When a Si dangling bond (backed by three Si, a centre of the Pb family) with added H near the interface of (110) silicon with a SiO2 overlayer (0.8 Å deep in Si, measured from interface 2) is calculated with r2SCAN (remark: one site in one model; a lower structure may be missing; the same calculation in HSE06 missed its lab check), the binding energy ΔEb at EF − EV(Si) = 0 (reference: H interstitial 7.7 Å into the Si, positive for a bound state) is 2.10 eV, the energy released on capture of an interstitial H atom from 7.7 Å inside the Si with the Fermi level midway between the VBM and CBM of Si is 2.48 eV and the E_bind w.r.t. interstitial H lying 7.7 Å into the Si (εF = E_CBM of Si, positive if exothermic) is 2.48 eV.